At the DFT-r2SCAN level, the (10-10) surface of Pb4HfTi3O12 (R3m) shows an E_surf of 0.93 J/m2.